## amorphous InGaZnO4 of low density (5.24 g/cm³), Ga atom (neighbours O at 1.81, 1.84, 1.85 and 1.94 Å; nearest metal Zn at 2.93 Å), defect-free, quenched sample 7
LAK ΔSCF on r2SCAN geometries results
remark: not checked against measurements; a learned potential made the glass
XPS chemical shift ΔEb of the Ga 2p level relative to its mean in the defect-free film: 0.07 eV